Simulation summary

[r2SCAN] C2 Hf1 Si1 [P-4m2], biaxial ε∥ = +1.5%, (001) plane: energy relative to the unstrained cell = 4.941 meV/atom, mean in-plane stress, positive in tension = 3.994 GPa